Simulation summary

AlLa18Mn8Sb36 (space group C2) / DFT (r2SCAN) / rigidity modulus 28 GPa / Young's modulus E 72 GPa
Sc3CuGe3 (space group C2/m) / r²SCAN+rVV10 / rigidity modulus 67 GPa / Young's modulus E 165 GPa